First-principles data

With rSCAN, we obtain for Zn2ScSn (P4/mmm) a formation energy of -0.4 eV/atom.
With rev-vdW-DF2, we obtain for Pt3In4 (R-3m) (remark: doubtful: it includes the strain energy of another functional's geometry) a formation energy of -0.4 eV/atom.
With DFT (LDA), we obtain for MgSnO3 (R3c) a formation energy of -2.4 eV/atom.
With DFT-r2SCAN, we obtain for Ca2AlVO6 (Fm-3m) a formation energy of -3.1 eV/atom.
With r²SCAN+rVV10, we obtain for Ge3InGaTe6 (R3m) a formation energy of -0.2 eV/atom.
With mBEEF, we obtain for TaAlCu4 (F-43m) a formation energy of 0.0 eV/atom.
With r²SCAN+rVV10, we obtain for TiPdNiSn (F-43m) a formation energy of -0.5 eV/atom.
With r²SCAN+D3(BJ)-ATM, we obtain for LaTaO4 (Cmc21) (remark: doubtful: it includes the strain energy of another functional's geometry) a formation energy of -3.5 eV/atom.